formula; symmetry; theory; remark; ΔE_mix vs. C2/m LaCO and C2/m LaCS [meV/atom]
La4C4SO3; Cm, No. 8; r2SCAN meta-GGA; doubtful: the cell and its end members may not have kept one structure; 94.24
La2C2SO; Cm; DFT-LDA; doubtful: it includes the strain energy of another functional's geometry; 159.6